First-principles data

* rutile GeO2 (space group P42/mnm), Co on Ge's site, charge 0, spin 1/2, about D2h symmetry, nucleus: Co with 6 O at 1.87 Å, part of the defect and with the most spin: DD-PBE0 on HSE06 geometries (remark: transition-metal guests' couplings missed their lab check; the orbital term is left out, and may be large) one-third of the trace of the ⁵⁹Co hyperfine tensor -117 MHz, axial part (A<sub>∥</sub> − A<sub>iso</sub>)/2 of the ⁵⁹Co hyperfine coupling -149 MHz